## BaTiP2O8 in P-3m1
PBEsol results
remark: without LO-TO splitting
maximum zone-center phonon frequency (no LO-TO splitting): 1175 cm^-1